HgZnBeTe3 (C2221); G₀W₀@r²SCAN (with r²SCAN's spin-orbit coupling added); calculated lowest direct G₀W₀ quasiparticle gap including SOC 1.86 eV; calculated ΔE_g (direct minus fundamental, SOC-corrected G0W0) 0.00 eV
As2SeS2 (C2/m, #12); G₀W₀@r²SCAN (with r²SCAN's spin-orbit coupling added); calculated lowest direct G₀W₀ quasiparticle gap including SOC 1.61 eV; calculated ΔE_g (direct minus fundamental, SOC-corrected G0W0) 0.20 eV
Si7N8 (Imm2, #44); G₀W₀@r²SCAN; calculated lowest direct G₀W₀ quasiparticle gap including SOC 3.93 eV; calculated ΔE_g (direct minus fundamental, SOC-corrected G0W0) 0.17 eV
MgMoTeO6 (P21212, #18); G₀W₀@r²SCAN (with r²SCAN's spin-orbit coupling added); calculated lowest direct G₀W₀ quasiparticle gap including SOC 5.04 eV; calculated ΔE_g (direct minus fundamental, SOC-corrected G0W0) 0.07 eV
Na2W2O7 (Cmce, #64); G₀W₀@r²SCAN (with r²SCAN's spin-orbit coupling added); calculated lowest direct G₀W₀ quasiparticle gap including SOC 6.19 eV; calculated ΔE_g (direct minus fundamental, SOC-corrected G0W0) 0.00 eV
beta-Li3TaO4 (C2/c); G₀W₀@r²SCAN (with r²SCAN's spin-orbit coupling added); calculated lowest direct G₀W₀ quasiparticle gap including SOC 7.24 eV; calculated ΔE_g (direct minus fundamental, SOC-corrected G0W0) 0.09 eV
xenotime-type ScAsO4; G₀W₀@r²SCAN (with r²SCAN's spin-orbit coupling added); calculated lowest direct G₀W₀ quasiparticle gap including SOC 6.88 eV; calculated ΔE_g (direct minus fundamental, SOC-corrected G0W0) 0.00 eV
MgCdSi2As4 (I-4, #82); G₀W₀@r²SCAN (with r²SCAN's spin-orbit coupling added); calculated lowest direct G₀W₀ quasiparticle gap including SOC 2.04 eV; calculated ΔE_g (direct minus fundamental, SOC-corrected G0W0) 0.02 eV
Rb3VSe4 (Pnma, #62); G₀W₀@r²SCAN (with r²SCAN's spin-orbit coupling added); calculated lowest direct G₀W₀ quasiparticle gap including SOC 2.76 eV; calculated ΔE_g (direct minus fundamental, SOC-corrected G0W0) 0.00 eV
BaSr2Ca2Si2N6 (C2/c, #15); G₀W₀@r²SCAN (with r²SCAN's spin-orbit coupling added); calculated lowest direct G₀W₀ quasiparticle gap including SOC 3.26 eV; calculated ΔE_g (direct minus fundamental, SOC-corrected G0W0) 0.15 eV
Ca2Bi2O7 (C2/c, #15); G₀W₀@r²SCAN (with r²SCAN's spin-orbit coupling added); calculated lowest direct G₀W₀ quasiparticle gap including SOC 2.12 eV; calculated ΔE_g (direct minus fundamental, SOC-corrected G0W0) 0.04 eV
SeO2 (I4/m); G₀W₀@r²SCAN (with r²SCAN's spin-orbit coupling added); calculated lowest direct G₀W₀ quasiparticle gap including SOC 6.56 eV; calculated ΔE_g (direct minus fundamental, SOC-corrected G0W0) 0.11 eV
Mg5Sn2Se3I8 (P-3m1); G₀W₀@r²SCAN (with r²SCAN's spin-orbit coupling added); calculated lowest direct G₀W₀ quasiparticle gap including SOC 1.37 eV; calculated ΔE_g (direct minus fundamental, SOC-corrected G0W0) 0.00 eV
BiTaO4 (C2/c, #15); G₀W₀@r²SCAN (with r²SCAN's spin-orbit coupling added); calculated lowest direct G₀W₀ quasiparticle gap including SOC 4.23 eV; calculated ΔE_g (direct minus fundamental, SOC-corrected G0W0) 0.21 eV
AsO2 (Pna21, #33); G₀W₀@r²SCAN (with r²SCAN's spin-orbit coupling added); calculated lowest direct G₀W₀ quasiparticle gap including SOC 4.19 eV; calculated ΔE_g (direct minus fundamental, SOC-corrected G0W0) 0.06 eV
Li4Al2SbTe2I3 (P-4m2, #115); G₀W₀@r²SCAN (with r²SCAN's spin-orbit coupling added); calculated lowest direct G₀W₀ quasiparticle gap including SOC 2.70 eV; calculated ΔE_g (direct minus fundamental, SOC-corrected G0W0) 0.00 eV
Lu3O3(OH)Se (R-3m, #166); G₀W₀@r²SCAN (with r²SCAN's spin-orbit coupling added); calculated lowest direct G₀W₀ quasiparticle gap including SOC 3.52 eV; calculated ΔE_g (direct minus fundamental, SOC-corrected G0W0) 0.00 eV
Mg4Te3Se (I-42m); G₀W₀@r²SCAN (with r²SCAN's spin-orbit coupling added); calculated lowest direct G₀W₀ quasiparticle gap including SOC 3.79 eV; calculated ΔE_g (direct minus fundamental, SOC-corrected G0W0) 0.00 eV
TaTe2Cl6 (P-1, #2); G₀W₀@r²SCAN (with r²SCAN's spin-orbit coupling added); calculated lowest direct G₀W₀ quasiparticle gap including SOC 1.86 eV; calculated ΔE_g (direct minus fundamental, SOC-corrected G0W0) 0.00 eV
CsIn2GaSb2Te2 (I-4m2, #119); G₀W₀@r²SCAN (with r²SCAN's spin-orbit coupling added); calculated lowest direct G₀W₀ quasiparticle gap including SOC 0.85 eV; calculated ΔE_g (direct minus fundamental, SOC-corrected G0W0) 0.00 eV
Bi5As11O23 (P1, #1); G₀W₀@r²SCAN (with r²SCAN's spin-orbit coupling added); calculated lowest direct G₀W₀ quasiparticle gap including SOC 3.68 eV; calculated ΔE_g (direct minus fundamental, SOC-corrected G0W0) 0.07 eV
SnS2 (R-3m); G₀W₀@r²SCAN (with r²SCAN's spin-orbit coupling added); calculated lowest direct G₀W₀ quasiparticle gap including SOC 2.45 eV; calculated ΔE_g (direct minus fundamental, SOC-corrected G0W0) 0.21 eV
NaTaSe2 (R3m); G₀W₀@r²SCAN (with r²SCAN's spin-orbit coupling added); calculated lowest direct G₀W₀ quasiparticle gap including SOC 1.52 eV; calculated ΔE_g (direct minus fundamental, SOC-corrected G0W0) 0.59 eV
ZrW2O8 (P21/m); G₀W₀@r²SCAN (with r²SCAN's spin-orbit coupling added); calculated lowest direct G₀W₀ quasiparticle gap including SOC 4.12 eV; calculated ΔE_g (direct minus fundamental, SOC-corrected G0W0) 1.01 eV